Computed values

r²SCAN+rVV10 predicts that Ag3Sb (space group Pm-3m) has a net magnetic moment μ of 0.00 μB/atom.
DD-r²SCANH gives beta-cristobalite aluminum phosphate (space group F-43m, #216) a calculated band gap of 10.57 eV. In experiments on AlPO4 (phase not stated), the optical gap is 8.1 eV.
r2SCAN gives LiMn2N3 (space group Cmc21, #36) a bulk modulus B_0 of 105 GPa.
r2SCAN predicts that Cu2RuO6 (space group P-1) has a calculated band gap of 0.00 eV.
PBEsol gives the (001) surface plane of Ti2VGa (space group Cmcm, #63) a work function Φ of 4.38 eV.
r2SCAN predicts that the (110) surface plane of K4AgTeS2 (space group C2, #5) has a surface energy of 0.27 J m⁻².
r²SCAN+rVV10 gives GeSb4Se4 (space group P-3m1, #164) a bulk modulus B_0 of 35 GPa.
r²SCAN+U predicts that SrV2O5 (space group Cccm, #66) has a density of 3.60 g cm⁻³ and an E_compound − E_competing phases of 81 meV per atom.